Formula; Space group; System; expt.; Functional; Result
brannerite-type ZnV2O6; C2/m; -; ZnV2O6 (C2): density = 4.38 g/cm³ (single crystal, X-ray density); r2SCAN meta-GGA; "ρ 4.36 g/cm^3; formation energy ΔE_cp relative to the most competing phases 4 meV/atom; cohesive energy 5.43 eV per atom"
LiTiPtAl; F-43m; (110) surface; -; r2SCAN+rVV10; surface energy per unit area 2.26 J m⁻²
tetragonal DyNi4P2; #136; (211) surface plane; -; RPBE; "RPBE-calculated nitrogen adsorption energy ΔE_N* 0.34 eV; RPBE-calculated oxygen adsorption energy ΔE_O* -0.38 eV; RPBE adsorption energy difference E_ads(N) − E_ads(O) 0.71 eV"
trigonal EuPb2As2; #164; -; -; DFT (PBE); formation energy from the elements -0.57 eV per atom
CaBeSi; I41md; (112) surface, another cut; -; r2SCAN meta-GGA; surface energy per unit area 1.04 J m⁻²
tetragonal Th2Zn4Sb3N2; #139; -; -; r2SCAN meta-GGA; V/N 21.4 Å3/atom
ZnTe grown at 1000 °C and anion share 1 with Li and S doping concentrations of 10^20.7 and 10^19.5 cm⁻³; -; -; -; VASP (PBEsol); "log10 of the p-type carrier density in 1/cm³ 20.37; acceptor ionisation energy 0.0447 eV; log₁₀ of the concentration of compensating charges in cm⁻³ 19.47; dopant supersaturation -0.0783 eV"
O3-NaScO2; R-3m; -; -; evGW0; theoretical band gap 7.37 eV